crystal & symmetry & functional & remark & total (electronic + ionic) dielectric constant \\
\hline
Rb2Li2TeSe & Imma & PBEsol & - & 8.9 \\
BeCd3Se4 & I-42m, no. 121 & PBEsol & doubtful & 10.7 \\
SrBiPO6 & P312, no. 149 & r²SCAN+D3(BJ) & - & 11.6 \\
MgLaAgP2 & P3m1, no. 156 & PBEsol & - & 21.2 \\